amorphous SiO2 with 4.1 OH per nm², C atom (in C4H11OSi; bonded to 3 H and Si; one of 2 alike) of the adsorbed product of the step O-H* + SiMe3(OEt) → O-SiMe2(OEt)* + CH4, coverage 0.69 per nm²; PBEsol ΔSCF on r2SCAN+rVV10 geometries (remark: its lab check passed, but had no case like this; one small patch, and a learned potential made the glass; the surface is metastable, as it has a lower form; the product may have lower forms); binding energy E$_{b}$ of the carbon 1s level with respect to the vacuum level of the surface without adsorbates (calibrated to one measured line) 289.87 eV